Computed values

Crystal & Symmetry & System & Method & Remark & Result \\
\hline
W₃MoSe₃Te₅ & Pm & - & PBE+D3(BJ) & - & N(E) within ~0.4 eV of E_F 0.295 states/eV per atom \\
Ta₃W₃C₅ & Cm & - & r2SCAN meta-GGA & - & N(E) within ~0.4 eV of E_F 0.358 states/eV per atom \\
TaWCrC & P-6m2 & - & DFT (PBE) & - & N(E) within ~0.4 eV of E_F 0.751 states/eV per atom \\
Co3S4 & Fd-3m & -0.75% uniaxial strain along [001] & DFT (PBEsol) & - & N(E) within ~0.4 eV of E_F 0.593 states/eV per atom; total energy per atom referenced to zero strain 0.308 meV per atom; longitudinal stress in uniaxial tension (+) or compression (−) -1.033 GPa \\
TiPt3SSe7 & Pm & - & optB88-vdW & doubtful & N(E) within ~0.4 eV of E_F 0.236 states/eV per atom \\
VPt2Si3 & Pmc21 & - & DFT-LDA & - & N(E) within ~0.4 eV of E_F 0.325 states/eV per atom \\
ZnCdNi4O8 & F-43m & - & DFT (PBEsol) & - & N(E) within ~0.4 eV of E_F 0.528 states/eV per atom; spin polarization near the Fermi level 73.72 %; maximum spin magnetic moment on a single atom 0.723 μB \\
TaWTiN₃ & P-6 & - & DFT (PBEsol) & - & N(E) within ~0.4 eV of E_F 0.150 states/eV per atom \\
Ga₃Al₃N₅Sb & P3m1 & - & r2SCAN+D3(BJ) & - & N(E) within ~0.4 eV of E_F 0.097 states/eV per atom \\
W & I4/mmm & - & r2SCAN meta-GGA & - & N(E) within ~0.4 eV of E_F 0.613 states/eV per atom; ω_max(Γ) of the simulation cell 231.4 cm⁻¹ \\
ScBP₂ & Amm2 & - & DFT (PBEsol) & - & N(E) within ~0.4 eV of E_F 0.221 states/eV per atom \\
HfPdTi & Pnma & at 10 GPa & DFT (PBE) & - & N(E) within ~0.4 eV of E_F 1.091 states/eV per atom \\